DFT results

* Zr3Co2Cu [P4/mmm], (110) surface, 4.5 Å film: PBEsol surface energy per unit area 1.61 J m-2
* Au2Zn2In [I4/mmm]: PBEsol volume per atom 17.9 Å³ per atom
* Cd4At7Cl [P1]: PBEsol m_e* 0.18 m_e
* YTaN2 [R-3m], (10-10) surface, 3.7 Å film: HSE06 (remark: doubtful: it includes the strain energy of another functional's geometry) surface energy per unit area 2.07 J m-2
* Co8Ni2Pt [C2/m]: EAM (force field) volume per atom 11.3 Å³ per atom
* 2H-vanadium(IV) sulfide, sheet, 1 layer: LDA (remark: doubtful) work function Φ 6.20 eV
* Sc6InGaN8 [C2]: r²SCAN volumetric mass density 5.156 g cm⁻³, average distance from each atom to its closest neighbor 2.217 Å, cell length a 10.98 Å, unit cell dimension b 6.379 Å, length of lattice vector c 5.516 Å, lattice angle β of the conventional cell 109.2 deg
* La2Zn3GaGe4 [P-4m2], neutral antisite Ga on the Ge sublattice (site 2 of 3), 30-atom cell: WC density of states within about 0.4 eV of the Fermi energy 0.337 states/eV per atom